ScCuSSe in P3m1, no. 156 / DFT (r2SCAN) / formation energy -1.39 eV per atom
ZnGa<sub>2</sub>SiAs<sub>2</sub>P<sub>2</sub> in Fmm2, no. 42 / DFT-LDA / volume 20.3 Å³ per atom